Computed values

Task: estimate the HSE06-D3(BJ)//r²SCAN+rVV10 result for a neutral Sb atom on As's site in pristine GaAs(001) c(4×4)β (1.28 nm² surface cell) (remark: r2SCAN+rVV10 missed its lab check).
Answer: segregation energy from the eighth atomic layer to the top atomic layer (negative if favourable) -0.77 eV, segregation energy from the eighth atomic layer to the second atomic layer (a fourfold site next to two anions) (negative if favourable) -0.35 eV, segregation energy from the eighth atomic layer to the second atomic layer (a threefold site next to one anion) (negative if favourable) -0.47 eV, segregation energy from the eighth atomic layer to the fourth atomic layer (negative if favourable) -0.19 eV and segregation energy from the eighth atomic layer to the sixth atomic layer (negative if favourable) 0.04 eV